Simulation summary

Within HISS + transition-state theory with r2SCAN prefactors, interstitial hydrogen in amorphous indium gallium zinc oxide (In:Ga:Zn = 3:1:1) (168-atom sample no. 2) (remark: a learned potential made the glass; the activation energy is too high, to judge by measurements) is found to have a log10 of the diffusivity's Arrhenius prefactor in cm²/s (charge +1, 100 to 400 °C) of -1.1.